Simulation summary

B2 TiCu, input structure in space group P4/mmm | PBE (remark: doubtful) | near-Fermi-level density of states (DOS, window half-width ≈ 0.2 eV) 0.802 states/eV per atom | spin polarization near the Fermi level -4.04 %
TaNiAl2 (space group I-4m2, tetragonal), uniaxially strained by +3% along [110], zero transverse strain | rSCAN | near-Fermi-level density of states (DOS, window half-width ≈ 0.2 eV) 0.731 states/eV per atom | average vF 3.322 10⁵ m/s
HfZr2VN2 (space group Amm2, orthorhombic), fixed HfZr2TiN2 cell | PBEsol | near-Fermi-level density of states (DOS, window half-width ≈ 0.2 eV) 0.526 states/eV per atom
Sr2HfRuO6 (space group I4/m, tetragonal), +2% (100) biaxial strain, out-of-plane dimension fixed | PBE | near-Fermi-level density of states (DOS, window half-width ≈ 0.2 eV) 0.295 states/eV per atom | spin polarization near the Fermi level -99.24 % | maximum atom-resolved spin moment 1.406 μ_B | mean in-plane stress σ∥ (positive = tensile) 7.111 GPa
Li4Na2HgPb (space group P4/mmm, tetragonal), +1.6% (001) biaxial strain, out-of-plane dimension fixed | PBEsol | near-Fermi-level density of states (DOS, window half-width ≈ 0.2 eV) 0.424 states/eV per atom | strain-induced change in total energy 1.436 meV/atom | mean in-plane stress σ∥ (positive = tensile) 0.767 GPa
MnFePtCo5 (space group Pmmm, orthorhombic), uniaxial strain ε = -2.4% along [001] | LDA | near-Fermi-level density of states (DOS, window half-width ≈ 0.2 eV) 1.792 states/eV per atom | spin polarization near the Fermi level 23.55 % | maximum atom-resolved spin moment 2.351 μ_B
TaNb2N3 (space group Amm2, orthorhombic) | PBE (remark: doubtful) | near-Fermi-level density of states (DOS, window half-width ≈ 0.2 eV) 0.080 states/eV per atom
K2ZrMoS6 (space group P4/mmm, tetragonal), at 6 GPa | r2SCAN (remark: doubtful) | near-Fermi-level density of states (DOS, window half-width ≈ 0.2 eV) 0.379 states/eV per atom
CoAl2 (space group I4/mmm, tetragonal) | PBE+SOC | near-Fermi-level density of states (DOS, window half-width ≈ 0.2 eV) 0.496 states/eV per atom | average vF 3.184 10⁵ m/s
Ti2HfCN2 (space group P3m1, trigonal), biaxially strained by -1% in the (0001) plane | vdW-DF2 | near-Fermi-level density of states (DOS, window half-width ≈ 0.2 eV) 0.411 states/eV per atom | strain-induced change in total energy 3.379 meV/atom | mean in-plane stress σ∥ (positive = tensile) -4.916 GPa
SrHf7 (space group Pmm2, orthorhombic), biaxially strained by +0.75% in the (001) plane | PBEsol | near-Fermi-level density of states (DOS, window half-width ≈ 0.2 eV) 0.869 states/eV per atom | strain-induced change in total energy 1.278 meV/atom | mean in-plane stress σ∥ (positive = tensile) 1.272 GPa
HfZrVN3 (space group P3m1, trigonal), biaxially strained by -2.4% in the (0001) plane | WC (remark: doubtful) | near-Fermi-level density of states (DOS, window half-width ≈ 0.2 eV) 0.471 states/eV per atom